Simulation summary

Crystal & System & Method & Remark & Result \\
\hline
Pt(CH3)2 + H → Pt(CH3) + CH4 reaction with all species adsorbed on Pt(111) & - & rev-vdW-DF2 & this method puts whole depositions too far uphill & ΔE_rxn (species adsorbed separately) 0.08 eV \\
clean Si(001)-2×1, strained by +3.0% in its plane & reaction As (second layer) + Si (top layer) → As (top layer) + Si (second layer) (direct exchange between the top two layers; the two bonded atoms swap places directly, with no adatom or vacancy to help), 2.51 nm² cell & r2SCAN+rVV10 & not checked against measurements; a bare dimer is flat rather than buckled in some state; a structure isn't fully relaxed; its electronic state is in doubt; on this stretched face a flat dimer may be lower & reaction energy ΔE -0.90 eV \\